First-principles data

Li2MgSiSe4 (space group I-4, tetragonal) | PET-MAD-S 1.6 (machine-learned potential) | shear modulus (Hill average) 15.64 GPa | Young's modulus (Hill average) 40.88 GPa | elastic constant C11 48.12 GPa | elastic constant C12 24.59 GPa | elastic constant C13 31.07 GPa | elastic constant C33 49.09 GPa
Pd-Sn-Pb compound Pd6SnPb (space group Fm-3m, cubic) | PET-OMAD-S (machine-learned potential) | shear modulus (Hill average) 56.58 GPa | Young's modulus (Hill average) 151.2 GPa | highest zone-centre vibration of the computed cell 193.7 cm⁻¹ | energy of mixing from Pd3Pb and Pd3Sn in the Pm-3m structure 4.570 meV/atom | Poisson's ratio (Hill average) 0.336 | longitudinal speed of sound in a polycrystal 4.289 km/s
platinum indium gallium germanide Pt4InGa3Ge4 (space group P-43m, cubic) | MACE-MPA-0 (machine-learned potential) | shear modulus (Hill average) 21.29 GPa | Young's modulus (Hill average) 59.55 GPa | elastic constant C11 118.9 GPa | elastic constant C12 87.38 GPa | elastic constant C44 26.02 GPa | Poisson's ratio (Hill average) 0.399
Zr-Pt-Pd compound Zr6PtPd (space group Pm-3, cubic) | EAM (force field) | shear modulus (Hill average) 18.03 GPa | Young's modulus (Hill average) 51.31 GPa | elastic constant C11 200.9 GPa | elastic constant C12 65.99 GPa | elastic constant C44 4.12 GPa | Poisson's ratio (Hill average) 0.423
SrSi2 (space group P63/mmc) | PET-OMat-S (machine-learned potential) | shear modulus (Hill average) 28.06 GPa | Young's modulus (Hill average) 71.34 GPa | energy relative to the I41/amd structure 32.29 meV/atom | Poisson's ratio (Hill average) 0.271 | longitudinal speed of sound in a polycrystal 5.139 km/s | transverse speed of sound in a polycrystal 2.879 km/s
In3GaTeSeS2 (space group Pm, monoclinic) | PET-MAD-S 1.6 (machine-learned potential) | shear modulus (Hill average) 16.34 GPa | Young's modulus (Hill average) 40.02 GPa | highest zone-centre vibration of the computed cell 329.6 cm⁻¹ | energy of mixing from In3GaTeS3 and In3GaTeSe3 in the Pm structure -4.162 meV/atom | Poisson's ratio (Hill average) 0.225 | longitudinal speed of sound in a polycrystal 2.945 km/s
magnesium zirconium oxide Mg6ZrO8 (space group Fm-3m, cubic) | PBEsol+U+D3(BJ)-ATM | shear modulus (Hill average) 98.25 GPa | Young's modulus (Hill average) 237.9 GPa | elastic constant C11 236.1 GPa | elastic constant C12 87.70 GPa | elastic constant C44 118.6 GPa
Na2RhO2F (space group P-3m1) | GGA-PBEsol | shear modulus (Hill average) 58.41 GPa | Young's modulus (Hill average) 146.6 GPa | elastic constant C11 216.7 GPa | elastic constant C12 66.50 GPa | elastic constant C13 54.58 GPa
Co-Ag-Ni compound Co3Ag2Ni (space group C2/m, monoclinic) | PET-OMat-S (machine-learned potential) | shear modulus (Hill average) 54.94 GPa | Young's modulus (Hill average) 146.0 GPa | Poisson's ratio (Hill average) 0.329 | longitudinal speed of sound in a polycrystal 4.772 km/s | transverse speed of sound in a polycrystal 2.409 km/s | elastic Debye temperature 340.3 K
NaRa2O6I (space group Fm-3m) | PET-MAD-S 1.6 (machine-learned potential) | shear modulus (Hill average) 46.27 GPa | Young's modulus (Hill average) 114.3 GPa | elastic constant C11 127.0 GPa | elastic constant C12 44.22 GPa | elastic constant C44 49.84 GPa | Poisson's ratio (Hill average) 0.235
La2Co2I (space group P-6m2) | MACE-MPA-0 (machine-learned potential) | shear modulus (Hill average) 17.02 GPa | Young's modulus (Hill average) 45.56 GPa | elastic constant C11 73.40 GPa | elastic constant C12 48.54 GPa | elastic constant C13 23.37 GPa | elastic constant C33 86.83 GPa
SrMg3Ge2 (space group Pn-3m) | GGA-PBEsol | shear modulus (Hill average) 16.29 GPa | Young's modulus (Hill average) 43.12 GPa | highest zone-centre vibration of the computed cell 245.1 cm⁻¹ | energy of mixing from Mg2Ge and Sr2Ge in the Fm-3m structure 146.1 meV/atom | Poisson's ratio (Hill average) 0.324 | longitudinal speed of sound in a polycrystal 4.375 km/s
La-Au-Pb compound LaAuPb (space group P63mc, hexagonal) | r²SCAN | shear modulus (Hill average) 33.46 GPa | Young's modulus (Hill average) 86.25 GPa | elastic constant C11 121.8 GPa | elastic constant C12 66.92 GPa | elastic constant C13 41.76 GPa | elastic constant C33 86.51 GPa
La-Pt-Pd compound LaPt4Pd (space group P-6m2, hexagonal) | PET-MAD-S 1.6 (machine-learned potential) | shear modulus (Hill average) 66.26 GPa | Young's modulus (Hill average) 175.4 GPa | elastic constant C11 249.7 GPa | elastic constant C12 113.5 GPa | elastic constant C13 117.3 GPa | elastic constant C33 297.1 GPa
La6BiAsO12 (space group R-3, rhombohedral) | SevenNet-l3i5 (machine-learned potential) | shear modulus (Hill average) 35.44 GPa | Young's modulus (Hill average) 95.51 GPa | elastic constant C11 189.8 GPa | elastic constant C12 90.10 GPa | elastic constant C13 90.61 GPa | elastic constant C33 96.21 GPa
francium bismuth bromide FrBiBr6 (space group R-3, rhombohedral) | PET-MAD-S 1.6 (machine-learned potential) | shear modulus (Hill average) 5.61 GPa | Young's modulus (Hill average) 15.06 GPa | elastic constant C11 23.44 GPa | elastic constant C12 10.43 GPa | elastic constant C13 11.75 GPa | elastic constant C33 30.10 GPa
Ni-Al compound NiAl7 (space group Fm-3m, cubic) | EAM (force field) | shear modulus (Hill average) 37.07 GPa | Young's modulus (Hill average) 97.88 GPa | elastic constant C11 127.9 GPa | elastic constant C12 72.08 GPa | elastic constant C44 44.81 GPa | Poisson's ratio (Hill average) 0.320
CaMgYZn (space group P4mm) | PET-OMat-S (machine-learned potential) (remark: doubtful: it relaxed to a cell whose proportions differ from the given one's by over 8%) | shear modulus (Hill average) 20.69 GPa | Young's modulus (Hill average) 51.95 GPa | elastic constant C11 56.48 GPa | elastic constant C12 27.31 GPa | elastic constant C13 27.61 GPa | elastic constant C33 43.13 GPa
Na2LaYSe4 (space group P2/m) | MACE-MPA-0 (machine-learned potential) | shear modulus (Hill average) 20.13 GPa | Young's modulus (Hill average) 50.18 GPa | Poisson's ratio (Hill average) 0.246 | longitudinal speed of sound in a polycrystal 3.683 km/s | transverse speed of sound in a polycrystal 2.136 km/s | elastic Debye temperature 233.1 K
La-Ni-Cu-Ga compound LaNiCuGa (space group R3m, rhombohedral) | MACE-MPA-0 (machine-learned potential) | shear modulus (Hill average) 28.53 GPa | Young's modulus (Hill average) 75.72 GPa | elastic constant C11 128.5 GPa | elastic constant C12 60.65 GPa | elastic constant C13 47.21 GPa | elastic constant C33 99.33 GPa
Sc4BSe3 (space group Cmmm) | MACE-MPA-0 (machine-learned potential) | shear modulus (Hill average) 58.32 GPa | Young's modulus (Hill average) 143.2 GPa | Poisson's ratio (Hill average) 0.228 | longitudinal speed of sound in a polycrystal 5.954 km/s | transverse speed of sound in a polycrystal 3.536 km/s | elastic Debye temperature 436.7 K
magnesium nickel oxide MgNiO2 (space group I41/amd, tetragonal) | MACE-MPA-0 (machine-learned potential) (remark: not the ground state) | shear modulus (Hill average) 96.26 GPa | Young's modulus (Hill average) 239.7 GPa | elastic constant C11 259.4 GPa | elastic constant C12 97.84 GPa | elastic constant C13 103.5 GPa | elastic constant C33 282.7 GPa
GeSi5 (space group Cmc21, orthorhombic) | PET-OMAD-S (machine-learned potential) | shear modulus (Hill average) 42.15 GPa | Young's modulus (Hill average) 106.4 GPa | Poisson's ratio (Hill average) 0.262 | Vickers hardness (empirical estimate) 6.365 GPa | longitudinal speed of sound in a polycrystal 6.974 km/s | transverse speed of sound in a polycrystal 3.959 km/s
SnPb6S3Te4 (space group Cm, monoclinic) | PET-MAD-S 1.6 (machine-learned potential) | shear modulus (Hill average) 13.17 GPa | Young's modulus (Hill average) 33.60 GPa | Poisson's ratio (Hill average) 0.276 | longitudinal speed of sound in a polycrystal 2.431 km/s | transverse speed of sound in a polycrystal 1.352 km/s | elastic Debye temperature 140.6 K